Task: estimate the r2SCAN ΔSCF on r2SCAN+rVV10 geometries result for a B atom (in BCl2; bonded to 2 Cl, and to N of the surface) of reacted BCl3 (split into BCl2 (on Al and N) and Cl (on Al)) on AlN(10-10) (clean surface) (surface coverage 1.08 nm⁻²) (remark: its lab check passed, but had no case like this; other products may be lower; less sure, as electrons probably drifted into a level that the hole pulls down).
Answer: B 1s binding energy (referenced to the vacuum level of the adsorbate-free surface, calibrated to one measured line) 198.06 eV

Task: estimate the RPBE ΔSCF on r2SCAN+rVV10 geometries result for a B atom (in B2H3; bonded to 2 H and B, and to 2 Ir of the surface; one of 2 alike) of reacted B2H6 (split into B2H3 (on Ir) and 3 × H (on Ir)) on clean Ir(111) (surface coverage 0.98 nm⁻²) (remark: its lab check passed, but had no case like this; other products may be lower).
Answer: B 1s core-electron binding energy (CEBE) from E_F on a scale anchored to one measured line 189.00 eV

Q: What does r2SCAN ΔSCF on r2SCAN+rVV10 geometries give for a B atom (bonded to 3 H, and to 3 Cu of the surface) of intact adsorbed BH3 on clean Cu(111) (surface coverage 1.14 nm⁻²) (remark: its lab check passed, but had no case like this)?
A: The B 1s core-electron binding energy (CEBE) from E_F on a scale anchored to one measured line is 187.78 eV.

Q: What does HSE06 ΔSCF on r2SCAN+rVV10 geometries give for a B atom (in BCl2; bonded to 2 Cl, and to Si of the surface) of the adsorbed product of the step Si-H* + BCl3 → Si-BCl2* + HCl on hydrogen-passivated Si(100)-2×1 surface with a single H on every dimer atom (surface coverage 0.85 nm⁻²) (remark: its lab check passed, but had no case like this; the product may have lower forms; less sure, as electrons probably drifted into a level that the hole pulls down)?
A: The B 1s binding energy (referenced to the vacuum level of the adsorbate-free surface, calibrated to one measured line) is 195.97 eV.

Q: What does RPBE ΔSCF on r2SCAN+rVV10 geometries give for a B atom (in B2H5; bonded to 4 H and B) of reacted B2H6 (split into B2H5 (on Ni and Si) and H (on Si)) on clean NiSi(010) surface (indexed in Pnma with b as the shortest axis) (surface coverage 0.89 nm⁻²) (remark: its lab check passed, but had no case like this; the thin slab distorts; the surface is metastable, as it has a lower form; other products may be lower)?
A: The B 1s core-electron binding energy (CEBE) from E_F on a scale anchored to one measured line is 189.55 eV.

Q: What does r2SCAN ΔSCF on r2SCAN+rVV10 geometries give for a B atom (in BCl2; bonded to 2 Cl, and to 2 O of the surface) of reacted BCl3 (split into BCl2 (on Al and O) and Cl (on Al)) on clean α-Al2O3(0001) (surface coverage 0.73 nm⁻²) (remark: its lab check passed, but had no case like this; other products may be lower)?
A: The B 1s binding energy (referenced to the vacuum level of the adsorbate-free surface, calibrated to one measured line) is 198.65 eV.

Q: What does PBEsol ΔSCF on r2SCAN+rVV10 geometries give for a B atom (bonded to 3 Br) of gaseous boron tribromide (BBr3) (molecule in isolation)?
A: The B 1s core-electron binding energy (CEBE) relative to vacuum after calibration to a single measured line is 199.33 eV and the boron 1s core-electron binding energy shift (ΔCEBE) from B bonded to 3 Cl in gaseous BCl3 is -0.65 eV.

Task: estimate the PBEsol ΔSCF on r2SCAN+rVV10 geometries result for a B atom (bonded to 3 F, and to O of the surface) of intact adsorbed BF3 on OH-terminated amorphous SiO2 (4.1 OH nm⁻²) (surface coverage 0.69 nm⁻²) (remark: its lab check passed, but had no case like this; one small patch, and a learned potential made the glass; the surface is metastable, as it has a lower form; at best metastable, as a reacted form is lower).
Answer: B 1s binding energy (referenced to the vacuum level of the adsorbate-free surface, calibrated to one measured line) 200.56 eV

Q: What does r2SCAN ΔSCF on HSE06+D3(BJ) geometries give for the mean line of the regular B atoms inside the h-BN in a stack of h-BN on monolayer WSe2 (remark: one small model of the interface)?
A: The core-level B 1s binding energy (from the valence band maximum of monolayer WSe2, calibrated to one measured line) is 189.93 eV.

Task: estimate the HSE06 ΔSCF on r2SCAN+rVV10 geometries result for a B atom (in B2H6; bonded to 3 H, and to N of the surface) of reacted B2H6 (rearranged) on amorphous Si3N4 with 4.3 NH2 and 4.3 NH per nm² (coverage 0.86 per nm²) (remark: its lab check passed, but had no case like this; one small patch, and a learned potential made the glass; the surface is metastable, as it has a lower form; other products may be lower).
Answer: B 1s binding energy (referenced to the vacuum level of the adsorbate-free surface, calibrated to one measured line) 193.19 eV

Q: What does PBEsol ΔSCF on r2SCAN+rVV10 geometries give for a B atom (in B2H5; bonded to 3 H and B, and to 2 Ru of the surface; one of 2 alike) of reacted B2H6 (split into B2H5 (on Ru) and H (on Ru)) on Ru(0001), with a quarter layer of O in hcp hollows (2×2) (coverage 0.99 per nm²) (remark: its lab check passed, but had no case like this; other products may be lower)?
A: The B 1s core-electron binding energy (CEBE) from E_F on a scale anchored to one measured line is 188.98 eV.

Q: What does RPBE ΔSCF on r2SCAN+rVV10 geometries give for a B atom (bonded to 3 F, and to O of the surface) of intact adsorbed BF3 on Mo(110), with half a layer of O in threefold hollows (2×1) (coverage 0.89 per nm²) (remark: its lab check passed, but had no case like this)?
A: The B 1s core-electron binding energy (CEBE) from E_F on a scale anchored to one measured line is 193.77 eV.

Q: What does LAK ΔSCF on r2SCAN geometries give for an added B atom (bonded to 1 O at 1.49 Å, 3 Ti at 2.18 to 2.31 Å and 1 Hf at 2.36 Å; 1.6 Å into the orthorhombic Hf0.5Zr0.5O2 from the electrode's outer plane that the polarization points towards) at interstitial B (1.6 Å into the orthorhombic Hf0.5Zr0.5O2 from the electrode's outer plane that the polarization points towards) in a stack of orthorhombic Hf0.5Zr0.5O2 capacitor with TiN(111) electrodes and an excess of 5.6 oxygen atoms per nm² (remark: atoms' shifts narrowly missed their lab check; one small model of the interface; the oxide has a head-to-head domain wall; includes a wider rearrangement of the stack; atoms move off their sites; the oxide's binding energies are probably too high)?
A: The BE(B 1s) from the Fermi level after calibration against a single measured line is 188.22 eV.

Task: estimate the r2SCAN ΔSCF on r2SCAN+rVV10 geometries result for a B atom (bonded to 3 Cl, and to Co of the surface) of intact adsorbed BCl3 on clean CoSi2(111) surface with Si–Co–Si trilayer termination (surface coverage 0.91 nm⁻²) (remark: its lab check passed, but had no case like this; at best metastable, as a reacted form is lower).
Answer: B 1s core-electron binding energy (CEBE) from E_F on a scale anchored to one measured line 191.85 eV

Task: estimate the RPBE ΔSCF on r2SCAN+rVV10 geometries result for a B atom (in BCl; bonded to Cl, and to 3 Co of the surface) of reacted BCl3 (split into BCl (on Co) and 2 × Cl (on Co)) on bare Co(0001) (coverage 1.19 per nm²) (remark: its lab check passed, but had no case like this; other products may be lower).
Answer: B 1s core-electron binding energy (CEBE) from E_F on a scale anchored to one measured line 189.36 eV

Q: What does HSE06 ΔSCF on r2SCAN+rVV10 geometries give for a B atom (in BCl2; bonded to 2 Cl, and to Ge of the surface) of reacted BCl3 (split into BCl2 (on Ge) and Cl (on Ge)) on Ge(100)-p(2×2) (clean, buckled dimers) (surface coverage 0.78 nm⁻²) (remark: its lab check passed, but had no case like this; other products may be lower; less sure, as electrons probably drifted into a level that the hole pulls down)?
A: The B 1s binding energy (referenced to the vacuum level of the adsorbate-free surface, calibrated to one measured line) is 195.98 eV.